Calculated properties

non-crystalline In-Ga oxide of metal composition In:Ga = 1:1, In atom (bonded to 5 O; 3.78 Å from the defect) at interstitial H (charge -1; as a hydroxyl; nearest metals Ga at 2.3 Å, Ga at 2.6 Å, In at 2.6 Å, Ga at 2.7 Å and In at 2.7 Å) | HSE06 on r2SCAN geometries (remark: such values missed their lab check, which had only other elements; a learned potential made the glass; metals trap two of the electrons, and in HSE06 such forms are almost never as stable as charge +1; includes a lasting rearrangement of the glass) | ¹¹⁵In quadrupolar coupling constant C_Q 199 MHz
amorphous In2O3, In atom (neighbours O at 2.06, 2.10, 2.16, 2.16 and 2.31 Å; nearest metal In at 3.13 Å; 2.87 Å from the defect) at interstitial H (charge +1; as a hydroxyl; nearest metals In at 2.6 Å, In at 2.7 Å, In at 2.8 Å, In at 2.9 Å and In at 2.9 Å) | LAK on r2SCAN geometries (remark: such values missed their lab check, which had only other elements; a learned potential made the glass) | ¹¹⁵In quadrupolar coupling constant C_Q -309 MHz | quadrupole asymmetry parameter η 0.50
non-crystalline In-Zn oxide of metal composition In:Zn = 5:1, In atom (bonded to 5 O at 2.03 to 2.25 Å), defect-free, quenched sample 3 | LAK on r2SCAN geometries (remark: such values missed their lab check, which had only other elements; a learned potential made the glass) | ¹¹⁵In quadrupolar coupling constant C_Q 286 MHz
amorphous In-Ga oxide (In:Ga = 2:1), In atom (bonded to 5 O; to 6 O without the defect; 2.09 Å from the defect) at an O vacancy (charge 0; the missing O was bonded to 2 In and 2 Ga; nearest metals In at 1.8 Å, Ga at 1.8 Å, In at 2.1 Å, Ga at 2.3 Å and Ga at 3.7 Å) | LAK on r2SCAN geometries (remark: such values missed their lab check, which had only other elements; a learned potential made the glass; the sign means little, as η is near 1) | ¹¹⁵In quadrupolar coupling constant C_Q 250 MHz
amorphous In-Ga-Zn-O (In:Ga:Zn = 3:1:1), In atom (with a share of the trapped electrons; neighbours O at 2.17, 2.22, 2.26, 2.29 and 2.34 Å; nearest metal In at 2.86 Å; 1.82 Å from the defect) at an O vacancy with one H 2.8 Å away (charge -1; as H on metal; the missing O was bonded to 3 In; the metals nearest to the vacant site are In at 1.6 Å, In at 1.8 Å, In at 2.3 Å, In at 3.2 Å and Ga at 3.6 Å) | LAK on r2SCAN geometries (remark: such values missed their lab check, which had only other elements; a learned potential made the glass; it may ionize in a larger cell; metals trap two of the electrons, and in HSE06 such forms are almost never as stable as charge +1) | ¹¹⁵In quadrupolar coupling constant C_Q 187 MHz | quadrupole asymmetry parameter η 0.49
amorphous In-Ga-Zn-O (In:Ga:Zn = 4:1:1), In atom (bonded to 5 O; 3.73 Å from the defect) at an O vacancy (charge +2; the missing O was bonded to 4 In; nearest metals In at 2.0 Å, In at 2.3 Å, In at 2.5 Å, In at 2.6 Å and In at 3.1 Å) | DFT-r2SCAN (remark: such values missed their lab check, which had only other elements; a learned potential made the glass; includes a lasting rearrangement of the glass) | ¹¹⁵In quadrupolar coupling constant C_Q -78 MHz | quadrupole asymmetry parameter η 0.21
amorphous In-Ga-Zn-O (In:Ga:Zn = 2:1:1), In atom (bonded to 6 O; 3.65 Å from the defect) at an O vacancy (charge +2; the missing O was bonded to 2 In and 1 Ga; nearest metals In at 2.0 Å, In at 2.3 Å, Ga at 2.5 Å, In at 3.1 Å and In at 3.4 Å) | LAK on r2SCAN geometries (remark: such values missed their lab check, which had only other elements; a learned potential made the glass; includes a lasting rearrangement of the glass) | ¹¹⁵In quadrupolar coupling constant C_Q 112 MHz
non-crystalline In-Zn oxide of metal composition In:Zn = 2:1, In atom (bonded to 5 O; 2.71 Å from the defect) at interstitial H (charge -1; as H on metal; nearest metals Zn at 1.6 Å, Zn at 2.4 Å, In at 2.7 Å, In at 3.3 Å and In at 3.4 Å) | LAK on r2SCAN geometries (remark: such values missed their lab check, which had only other elements; a learned potential made the glass; usually not the lowest form at this charge; the sign means little, as η is near 1) | ¹¹⁵In quadrupolar coupling constant C_Q 220 MHz
amorphous In-Ga-Zn-O (In:Ga:Zn = 1:1:2), In atom (bonded to 5 O; 2.96 Å from the defect) at an O vacancy with one H 3.1 Å away (charge -1; as H on metal; the missing O was bonded to 2 Ga and 1 Zn; the metals nearest to the vacant site are In at 1.8 Å, Zn at 2.1 Å, Ga at 2.7 Å, In at 3.0 Å and Ga at 3.1 Å) | LAK on r2SCAN geometries (remark: such values missed their lab check, which had only other elements; a learned potential made the glass; it may ionize in a larger cell; metals trap two of the electrons, and in HSE06 such forms are almost never as stable as charge +1; the sign means little, as η is near 1) | ¹¹⁵In quadrupolar coupling constant C_Q -234 MHz
amorphous In-Ga-Zn-O (In:Ga:Zn = 1:4:1), In atom (bonded to 6 O; 2.82 Å from the defect) at interstitial H (charge +1; as a hydroxyl; nearest metals Ga at 2.3 Å, In at 2.8 Å, Ga at 3.0 Å, Zn at 3.1 Å and Ga at 3.2 Å) | LAK on r2SCAN geometries (remark: such values missed their lab check, which had only other elements; a learned potential made the glass; includes a lasting rearrangement of the glass) | ¹¹⁵In quadrupolar coupling constant C_Q 279 MHz
amorphous In-Ga-Zn oxide (In:Ga:Zn = 3:2:1), In atom (bonded to 5 O; 3.99 Å from the defect) at an O vacancy (charge 0; the missing O was bonded to 3 In and 1 Ga; nearest metals In at 1.9 Å, In at 2.1 Å, In at 2.4 Å, Ga at 2.4 Å and Ga at 3.7 Å) | HSE06 on r2SCAN geometries (remark: such values missed their lab check, which had only other elements; a learned potential made the glass; it may ionize in a larger cell) | ¹¹⁵In quadrupolar coupling constant C_Q 75 MHz
amorphous In-Ga-Zn-O (In:Ga:Zn = 1:2:1), In atom (bonded to 6 O; 3.98 Å from the defect) at an O vacancy with one H 2.3 Å away (charge -1; as H on metal; the missing O was bonded to 1 In, 2 Ga and 1 Zn; the metals nearest to the vacant site are Ga at 1.6 Å, In at 1.7 Å, Ga at 2.5 Å, Zn at 2.6 Å and In at 3.7 Å) | LAK on r2SCAN geometries (remark: such values missed their lab check, which had only other elements; a learned potential made the glass; metals trap two of the electrons, and in HSE06 such forms are almost never as stable as charge +1; the sign means little, as η is near 1) | ¹¹⁵In quadrupolar coupling constant C_Q 283 MHz
non-crystalline In-Ga oxide of metal composition In:Ga = 3:1, In atom (bonded to 5 O; 3.99 Å from the defect) at interstitial H (charge -1; as H on metal; nearest metals In at 2.0 Å, In at 2.1 Å, In at 2.1 Å, In at 2.4 Å and In at 4.0 Å) | HSE06 on r2SCAN geometries (remark: such values missed their lab check, which had only other elements; a learned potential made the glass; usually not the lowest form at this charge) | ¹¹⁵In quadrupolar coupling constant C_Q -201 MHz
amorphous In-Ga-Zn-O (In:Ga:Zn = 1:3:2), In atom (bonded to 5 O; 3.77 Å from the defect) at an O vacancy with one H 3.8 Å away (charge -1; as H on metal; the missing O was bonded to 3 Ga; the metals nearest to the vacant site are Ga at 1.4 Å, In at 2.1 Å, Zn at 2.4 Å, Ga at 3.3 Å and Ga at 3.4 Å) | HSE06 on r2SCAN geometries (remark: such values missed their lab check, which had only other elements; a learned potential made the glass; metals trap two of the electrons, and in HSE06 such forms are almost never as stable as charge +1) | ¹¹⁵In quadrupolar coupling constant C_Q -319 MHz
non-crystalline In-Zn oxide of metal composition In:Zn = 1:5, In atom (bonded to 4 O and 1 H; to 5 O without the defect; 1.91 Å from the defect) at an O vacancy holding one H (charge +1; as H on metal; the missing O was bonded to 1 In and 3 Zn; nearest metals In at 2.0 Å, Zn at 2.1 Å, Zn at 2.3 Å, Zn at 3.1 Å and Zn at 3.2 Å) | LAK on r2SCAN geometries (remark: such values missed their lab check, which had only other elements; a learned potential made the glass) | ¹¹⁵In quadrupolar coupling constant C_Q -188 MHz
non-crystalline In-Zn oxide of metal composition In:Zn = 1:1, In atom (neighbours O at 2.08, 2.08, 2.09 and 2.15 Å; nearest metal Zn at 3.27 Å; 1.75 Å from the defect) at an O vacancy (charge +2; the missing O was bonded to 4 In; nearest metals In at 1.7 Å, In at 2.5 Å, In at 2.7 Å, In at 2.7 Å and Zn at 3.5 Å) | DFT-r2SCAN (remark: such values missed their lab check, which had only other elements; a learned potential made the glass; the structure isn't a minimum in HSE06) | ¹¹⁵In quadrupolar coupling constant C_Q 204 MHz | quadrupole asymmetry parameter η 0.57
non-crystalline In-Zn oxide of metal composition In:Zn = 1:2, In atom (bonded to 6 O; 2.79 Å from the defect) at interstitial H (charge -1; as a hydroxyl; nearest metals Zn at 2.5 Å, In at 2.8 Å, Zn at 2.9 Å, Zn at 3.1 Å and In at 3.1 Å) | DFT-r2SCAN (remark: such values missed their lab check, which had only other elements; a learned potential made the glass; it may ionize in a larger cell; metals trap two of the electrons, and in HSE06 such forms are almost never as stable as charge +1) | ¹¹⁵In quadrupolar coupling constant C_Q -187 MHz | quadrupole asymmetry parameter η 0.89
amorphous In-Ga-Zn-O (In:Ga:Zn = 5:1:6), In atom (bonded to 6 O; 3.63 Å from the defect) at an O vacancy (charge +2; the missing O was bonded to 1 In and 2 Zn; nearest metals In at 2.2 Å, Zn at 2.7 Å, Zn at 2.8 Å, Zn at 2.8 Å and Zn at 3.0 Å) | HSE06 on r2SCAN geometries (remark: such values missed their lab check, which had only other elements; a learned potential made the glass; includes a lasting rearrangement of the glass) | ¹¹⁵In quadrupolar coupling constant C_Q 131 MHz
amorphous In-Ga-Zn-O (In:Ga:Zn = 10:1:1), In atom (bonded to 5 O; 2.96 Å from the defect) at interstitial H (charge +1; as a hydroxyl; nearest metals Zn at 2.5 Å, In at 2.8 Å, In at 2.9 Å, In at 3.0 Å and In at 3.0 Å) | LAK on r2SCAN geometries (remark: such values missed their lab check, which had only other elements; a learned potential made the glass; the structure isn't a minimum in HSE06; includes a lasting rearrangement of the glass) | ¹¹⁵In quadrupolar coupling constant C_Q -195 MHz
amorphous In-Ga-Zn-O (In:Ga:Zn = 2:3:1), In atom (bonded to 6 O; 3.03 Å from the defect) at interstitial H (charge -1; as H on metal; nearest metals In at 1.7 Å, In at 3.0 Å, Ga at 3.1 Å, Ga at 3.3 Å and Ga at 3.6 Å) | LAK on r2SCAN geometries (remark: such values missed their lab check, which had only other elements; a learned potential made the glass; usually not the lowest form at this charge) | ¹¹⁵In quadrupolar coupling constant C_Q 103 MHz
amorphous In-Ga-Zn-O (In:Ga:Zn = 2:1:3), In atom (bonded to 6 O at 2.08 to 2.50 Å), defect-free, quenched sample 6 | r2SCAN with semicore states (remark: such values missed their lab check, which had only other elements; a learned potential made the glass) | ¹¹⁵In quadrupolar coupling constant C_Q 191 MHz
amorphous In-Ga-Zn-O (In:Ga:Zn = 2:1:2), In atom (bonded to 5 O at 2.06 to 2.35 Å), defect-free, quenched sample 5 | LAK on r2SCAN geometries (remark: such values missed their lab check, which had only other elements; a learned potential made the glass) | ¹¹⁵In quadrupolar coupling constant C_Q -223 MHz